Compound	Method	Remark	Density of the insulating layer [g cm⁻³]	Insulator ε∞
amorphous In2O3 on InP	r²SCAN	a learned potential made the glass; this method failed its lab check	6.756	4.664
amorphous In₀.₈Ga₀.₂O₁.₅/InP heterojunction	r²SCAN	a learned potential made the glass; this method failed its lab check	6.369	4.299
amorphous Zr₀.₇Zn₀.₃O₁.₂₄N₀.₃₁/4H-SiC heterojunction	r²SCAN	a learned potential made the glass	5.398	5.049
amorphous Mg0.6Zr0.4O1.4 on GaN	r²SCAN	a learned potential made the glass	4.091	3.584
amorphous P₂O₅/SiGe heterojunction	r²SCAN	a learned potential made the glass; this method failed its lab check	1.923	1.993
amorphous Si₂Sm₂O₇/GaN heterojunction	r²SCAN	a learned potential made the glass	4.816	2.990
amorphous SiO₁.₄₅N₀.₃₆/In₂AsP heterojunction	r²SCAN	a learned potential made the glass; this method failed its lab check	2.407	2.474
amorphous Al₀.₇Ti₀.₃O₁.₆₅/GaN heterojunction	r²SCAN	a learned potential made the glass	3.057	3.242